Calculated properties

We ran LMBJ on monoclinic In3Ga2P2Sb3 (#5) and found that its directionally averaged hole effective mass (harmonic mean) is 0.142 m_0.